Simulation summary

HSE06-D3(BJ)//r2SCAN+rVV10 run on amorphous Si3N4 surface with 4.3 NH2 nm⁻² and 4.3 NH nm⁻², reaction N-H* + Ru(tmm)(CO)3 → N-Ru(CO)3(tmm·H)* (Ru(tmm)(CO)3 = tricarbonyl(trimethylenemethane)ruthenium) at a full inhibitor layer of pinacolborane (bound by HBpin + H* → BC6H12O2* + H2; 1.7 per nm²), cell footprint 1.16 nm² (remark: not checked against measurements; its edge-sharing tetrahedra may be unusually reactive; one patch of a glass that a learned potential made; the slab has a lower form) finished: saddle-point energy relative to the isolated reactants = 0.86 eV, transition-state energy relative to the adsorbed state = 1.43 eV, shift of the transition-state energy by the inhibitor, inhibited less uninhibited surface, each at its best site = 0.51 eV, reaction energy from the separated reactants to the adsorbed products = 0.32 eV
ωB97M-V//r2SCAN+rVV10 run on amorphous HfO2 with 6.7 OH per nm², reaction O-H* + ZnEt2 → O-ZnEt* + C2H6 (ZnEt2 = diethylzinc) at a full inhibitor layer of (dimethylamino)trimethylsilane (bound by SiMe3(NMe2) + H* → SiC3H9* + C2H7N; 2.5 per nm²), 1.19 nm² cell (remark: not checked against measurements; one patch of a glass that a learned potential made) finished: saddle-point energy relative to the isolated reactants = -0.03 eV, transition-state energy relative to the adsorbed state = 0.66 eV, shift of the transition-state energy by the inhibitor, inhibited less uninhibited surface, each at its best site = 0.24 eV, reaction energy from the separated reactants to the adsorbed products = -1.93 eV, reaction energy from the separated reactants to the separated products = -1.67 eV
r2SCAN+rVV10 run on clean tungsten (110) surface, reaction C4H9S* + NH3 → BuSH + NH2* at a full inhibitor layer of butanethiol (bound by BuSH → C4H9S* + ½ H2; 6.1 per nm²), cell footprint 1.48 nm² (remark: this method missed its lab check on layers' densities and losses) finished: saddle-point energy relative to the isolated reactants = 1.18 eV, reaction energy from the separated reactants to the adsorbed products = 0.49 eV, reaction energy from the separated reactants to the separated products = 1.70 eV, desorption energy of the gaseous by-product = 1.21 eV
rev-vdW-DF2//r2SCAN+rVV10 run on NH2- and H-passivated Si(100)-(2×1) with one of each on every dimer and the NH2 groups lined up on a single side of the row, reaction [C4H9S]* + Ru(EtCp)2 → EtCp* + [C4H9S]Ru(EtCp) (Ru(EtCp)2 = bis(ethylcyclopentadienyl)ruthenium) at a full inhibitor layer of butanethiol (bound by BuSH + NH2* → C4H9S* + NH3; 3.4 per nm²), cell footprint 1.18 nm² (remark: not checked against measurements; from a constrained structure, not a true saddle) finished: saddle-point energy relative to the isolated reactants = 4.23 eV, transition-state energy relative to the adsorbed state = 4.85 eV
r2SCAN+rVV10 run on clean copper (111) surface, reaction Ru(tmm)(CO)3 → Ru(tmm)(CO)2* + CO* (Ru(tmm)(CO)3 = tricarbonyl(trimethylenemethane)ruthenium) at a full inhibitor layer of imidazole (bound by imidazole → C3H3N2* + ½ H2; 6.1 per nm²), less one molecule per cell,, cell footprint 1.48 nm² (remark: not checked against measurements; an unconfirmed saddle) finished: saddle-point energy relative to the isolated reactants = 1.47 eV, transition-state energy relative to the adsorbed state = 2.06 eV, shift of the transition-state energy by the inhibitor, inhibited less uninhibited surface, each at its best site = 2.09 eV
ωB97M-V//r2SCAN+rVV10 run on hydroxylated hexagonal La2O3(0001) slab with a surface OH concentration of 10.0 nm⁻², reaction [C6H6N]* + HfCl4 → Cl* + [C6H6N]HfCl3 at a full inhibitor layer of aniline (bound by aniline + OH* → C6H6N* + H2O; 3.3 per nm²), cell footprint 1.20 nm² (remark: not checked against measurements; from a constrained structure, not a true saddle; the constraint may raise the top; the products lie above the transition state; the slab has a lower form; the surface has many forms, and lower ones may exist) finished: saddle-point energy relative to the isolated reactants = -0.72 eV
optB88-vdW//r2SCAN+rVV10 run on clean rhodium (111) surface, reaction [C4H9S]* + Ru(EtCp)2 → EtCp* + [C4H9S]Ru(EtCp) (Ru(EtCp)2 = bis(ethylcyclopentadienyl)ruthenium) at a full inhibitor layer of butanethiol (bound by BuSH → C4H9S* + ½ H2; 7.0 per nm²), cell footprint 0.99 nm² (remark: not checked against measurements; a structure isn't fully relaxed; a surface atom is drawn up, over an unknown barrier; an inhibitor lifts off the surface, over an unknown barrier; from a constrained structure, not a true saddle; its electronic state is in doubt; r2SCAN+rVV10's magnetism here may be an artefact) finished: saddle-point energy relative to the isolated reactants = 3.92 eV, transition-state energy relative to the adsorbed state = 4.75 eV
optB88-vdW//r2SCAN+rVV10 run on amorphous Al2O3 with 7.2 OH per nm², reaction O-H* + Hf(OiPr)4 → O-Hf(OiPr)3* + iPrOH (Hf(OiPr)4 = tetraisopropoxohafnium), 2.22 nm² cell (remark: r2SCAN+rVV10 missed its lab check on barriers; a lower path may exist; one patch of a glass that a learned potential made; the slab has a lower form) finished: saddle-point energy relative to the isolated reactants = -2.44 eV
r2SCAN+rVV10 run on clean ruthenium (0001) surface, reaction Hf(NMe2)4 → C8H23HfN4* + H* (by C-H scission; Hf(NMe2)4 = tetrakis(dimethylamido)hafnium) at a full inhibitor layer of (dimethylamino)dimethyl(octyl)silane (bound by SiMe2(nOct)(NMe2) → SiC12H28N* + ½ H2; 1.9 per nm²), less one molecule per cell,, cell footprint 1.57 nm² (remark: not checked against measurements; an unconfirmed saddle; the inhibitors move aside, over an unknown barrier; the reference layer relaxed to a lower form) finished: saddle-point energy relative to the isolated reactants = -0.52 eV, transition-state energy relative to the adsorbed state = 0.71 eV, shift of the transition-state energy by the inhibitor, inhibited less uninhibited surface, each at its best site = 3.05 eV
HSE06-D3(BJ)//r2SCAN+rVV10 run on amorphous SiO2 with 4.1 OH per nm², reaction [C4H12NSi]* + RuCpEt(CO)2 → [C4H12NSi]Ru(C5H5)Et(CO)* + CO (RuCpEt(CO)2 = dicarbonyl(cyclopentadienyl)(ethyl)ruthenium) at a full inhibitor layer of bis(dimethylamino)dimethylsilane (bound by SiMe2(NMe2)2 + H* → SiC4H12N* + C2H7N; 2.1 per nm²), 1.45 nm² cell (remark: not checked against measurements; from a constrained structure, not a true saddle; one patch of a glass that a learned potential made; the slab has a lower form) finished: saddle-point energy relative to the isolated reactants = 1.94 eV, transition-state energy relative to the adsorbed state = 2.74 eV
rev-vdW-DF2//r2SCAN+rVV10 run on Mo(110) + (2×1)-O(3-fold hollow) at θ = 1/2, reaction Hf(NMe2)4 → HfC6H18N3* + C2H6N* (Hf(NMe2)4 = tetrakis(dimethylamido)hafnium) at a full inhibitor layer of aniline (bound by aniline → C6H6N* + ½ H2; 3.9 per nm²), cell footprint 1.82 nm² (remark: not checked against measurements; from a constrained structure, not a true saddle; the inhibitors move aside, over an unknown barrier) finished: saddle-point energy relative to the isolated reactants = 3.93 eV, transition-state energy relative to the adsorbed state = 4.59 eV
r2SCAN+rVV10 run on bare TiN(100), reaction GaCl3 → GaCl2* + Cl* at a full inhibitor layer of butanethiol (bound by BuSH → C4H9S* + ½ H2; 5.6 per nm²), less one molecule per cell,, 1.78 nm² cell (remark: not checked against measurements; from a constrained structure, not a true saddle; other bonds change too; the reference layer relaxed to a lower form; the top may be a constrained point on the way into the layer) finished: saddle-point energy relative to the isolated reactants = 0.06 eV, shift of the transition-state energy by the inhibitor, inhibited less uninhibited surface, each at its best site = 3.11 eV
rev-vdW-DF2//r2SCAN+rVV10 run on (0001) surface of wurtzite CoO bearing 5.7 bridging OH groups per square nanometre, representing cobalt native oxide, reaction O-H* + Ru(tmm)(CO)3 → O-Ru(CO)3(tmm·H)* (Ru(tmm)(CO)3 = tricarbonyl(trimethylenemethane)ruthenium) at a full inhibitor layer of (dimethylamino)trimethylsilane (bound by SiMe3(NMe2) + H* → SiC3H9* + C2H7N; 2.8 per nm²), cell footprint 1.40 nm² (remark: not checked against measurements; from a constrained structure, not a true saddle; this method nearly closes the oxide's gap) finished: saddle-point energy relative to the isolated reactants = 4.51 eV, transition-state energy relative to the adsorbed state = 4.84 eV, shift of the transition-state energy by the inhibitor, inhibited less uninhibited surface, each at its best site = 4.07 eV
r2SCAN+rVV10 run on clean cobalt (0001) surface, reaction [C4H9O3P]H* + MoCl5 → [C4H9O3P]MoCl4* + HCl at a full inhibitor layer of butylphosphonic acid (bound by BuPO3H2 → PC4H10O3* + ½ H2; 5.4 per nm²), cell footprint 1.47 nm² (remark: not checked against measurements; from a constrained structure, not a true saddle) finished: saddle-point energy relative to the isolated reactants = 3.22 eV
rev-vdW-DF2//r2SCAN+rVV10 run on clean c-TaN(100), distorted, reaction C4H12NSi* + NH3 → C4H14N2Si + H* at a full inhibitor layer of bis(dimethylamino)dimethylsilane (bound by SiMe2(NMe2)2 → SiC4H12N* + C2H6N*; 1.3 per nm²), cell footprint 1.54 nm² (remark: r2SCAN+rVV10 missed its lab check on layers' densities and losses; from a constrained structure, not a true saddle; its electronic state is in doubt; the ideal slab's distortion is peculiar to this cell) finished: saddle-point energy relative to the isolated reactants = 1.70 eV
HSE06-D3(BJ)//r2SCAN+rVV10 run on OH/H-terminated Si0.5Ge0.5(100) (Si-OH and Ge-H on every dimer, alternating from side to side along the row), reaction O-[C3H9Si]* + Hf(NMe2)4 → O-Hf(NMe2)3* + [C3H9Si]NMe2 (Hf(NMe2)4 = tetrakis(dimethylamido)hafnium) at a full inhibitor layer of (dimethylamino)trimethylsilane (bound by SiMe3(NMe2) + H* → SiC3H9* + C2H7N; 3.3 per nm²), cell footprint 1.22 nm² (remark: not checked against measurements; from a constrained structure, not a true saddle; one random arrangement of the alloy) finished: saddle-point energy relative to the isolated reactants = 2.69 eV, transition-state energy relative to the adsorbed state = 3.31 eV